Computed values

Q: What does r2SCAN+rVV10 give for Pd_Sb in orthorhombic Sb2Se3 (Pnma) (4c Wyckoff site, 5 Se neighbors, mean distance 2.84 Å)?
A: The r_min(Pd–Se), charge state q = -3 is 2.43 Å and the Pd displacement from the ideal lattice site, charge state -3 is 1.43 Å.